Calculated properties

HfZrO4 (Cmmm), Sc on Zr's site
functional: r²SCAN with HSE06 band edges + a polaron self-interaction correction
remark: less sure for a partly filled d or f shell; a charge may not be stable; the host's gap may be too narrow; this method missed its lab check
acceptor ionization energy (0/-1): 0.58 eV
(0/-1) level's depth below the conduction band minimum: 4.71 eV

reaction Ir(CH2CHCH2)3* + O* → Ir(CH2CHCH2)2* + CH2CH(CH2)O* on Ir(211) precovered with 7.7 O per nm², 1.82 nm² surface supercell
functional: RPBE//rev-vdW-DF2
remark: the barrier may be too low, as DFT didn't follow the whole path; DFT didn't follow the whole path
energy barrier measured from the isolated adsorbed reactants: 4.31 eV

polar orthorhombic ZrO2 (space group Pca2_1) with 3.12% of the cations replaced by Ca and 6.25% by Nb, zero stress, single Zr29Nb2CaO64 SQS, homogeneous polarization switching via the tetragonal phase
functional: r²SCAN+rVV10
remark: this method missed its lab check; real films switch at far lower fields
ideal coercive field from the steepest point of the switching energy profile, forward: 10.2 MV/cm
intrinsic coercive field from the maximum slope of the switching path, backward: 9.6 MV/cm

Ni(tmeda)(CH3)Cl adsorbed on Al-terminated Ni2Al3(10-11), tmeda: tetramethylethylenediamine
functional: rev-vdW-DF2
remark: a bond is so stretched that an adsorbate may be little more than its pieces
r(C–C) within the adsorbate: 1.53 Å
nickel–chlorine bond length in the adsorbate: 2.55 Å

wurtzite AlN with Ca on 16.7% of the cation sites and Zr on 16.7% of the cation sites, (0001) film at 0% biaxial strain, one quasi-random Al32Ca8Zr8N48 cell, lowest unconstrained path found for polarization reversal in 48 formula units
functional: r2SCAN
remark: not checked against measurements
transition-state energy for polarization switching, relative to the initial polar state: 28.0 meV per formula unit

Ga2O3 in the amorphous state, O atom (neighbours Ga at 1.88 Å (which has 5 O), Ga at 1.91 Å (6 O), Ga at 1.93 Å (4 O), Ga at 2.32 Å (5 O); 2.46 Å from the defect) at interstitial H (charge -1; as H on metal; nearest metals Ga at 1.6 Å, Ga at 2.8 Å, Ga at 2.9 Å, Ga at 3.0 Å and Ga at 3.2 Å)
functional: HSE06 on r²SCAN geometries
remark: such values missed their lab check; a learned potential made the glass; usually not the lowest form at this charge
¹⁷O NMR quadrupolar coupling parameter C_Q: 2.23 MHz
quadrupole asymmetry parameter η: 0.79

hydroxylated α-Al2O3(0001), with 15.3 bridging OH per nm², reaction O-AlMe(OiPr)* + O3 → O-AlMe(OCMe2-OOOH)* (oxidant's insertion; following O-H* + AlMe2(OiPr) → O-AlMe(OiPr)* + CH4; the grafted Al is bonded to one O and one OH of the surface), 1.37 nm² cell
functional: HSE06-D3(BJ)//r²SCAN+rVV10
remark: not checked against measurements; a barrierless path may exist; a higher saddle may lie on the way; a lower path may exist; a spin crossing wasn't calculated; an electron probably moves on adsorption; its electronic state is in doubt; one determinant describes ozone poorly; the surface has already gained unpaired spins
forward reaction barrier from the adsorbed state: 0.95 eV

amorphous oxide with a metal composition of In:Ga:Zn = 2:1:3, Zn atom (bonded to 3 O; 3.88 Å from the defect) at interstitial H (charge -1; as H on metal; nearest metals Ga at 1.6 Å, Zn at 1.9 Å, Zn at 3.1 Å, In at 3.2 Å and In at 3.3 Å)
functional: HSE06 on r²SCAN geometries
remark: such values missed their lab check; a learned potential made the glass; usually not the lowest form at this charge; includes a lasting rearrangement of the glass
C_Q (e²qQ/h) of ⁶⁷Zn: 51.4 MHz